First-principles data

Crystal & Symmetry & Case & Theory & Remark & Surface energy σ [J/m²] \\
\hline
ordered GeTe$_{0.5}$Se$_{0.5}$(10$\bar{1}$4) surface & R3m, no. 160 & - & r²SCAN & - & 0.20 \\
ordered LiIn$_{0.5}$Al$_{0.5}$(01$\bar{1}$8) surface & R$\bar{3}$m, no. 166 & - & r²SCAN & - & 0.65 \\
HfNb$_4$Mo(001) surface & P4/mmm, no. 123 & - & GGA-PBEsol & - & 2.14 \\
Be$_2$GaF$_7$(01$\bar{1}$2) surface & R$\bar{3}$, no. 148 & - & r²SCAN & - & 0.44 \\
Ge$_3$P$_5$(101) surface & C2/m, no. 12 & - & r²SCAN & - & 0.09 \\
GaSiSb(210) surface & P4$_1$2$_1$2, no. 92 & - & r²SCAN & - & 0.81 \\
LuZrHgIn$_5$(111) surface & P4/mmm, no. 123 & - & r²SCAN & - & 0.79 \\
Rh$_3$ZnGa$_2$(102) surface & P4/mmm, no. 123 & - & r²SCAN & - & 1.91 \\
Na$_3$In$_2$Hf$_4$N$_8$F(0001) surface & R$\bar{3}$m, no. 166 & - & r²SCAN & may be polar & 1.87 \\
Ag$_2$CuAsSe$_4$(123) surface & I$\bar{4}$, no. 82 & - & r2SCAN+rVV10 & - & 0.45 \\
Gd$_2$GeO$_5$(100) surface & P2$_1$/c, no. 14 & - & r²SCAN & - & 0.64 \\
irarsite (IrAsS) & P213 & (211) surface & r²SCAN & may be polar & 1.90 \\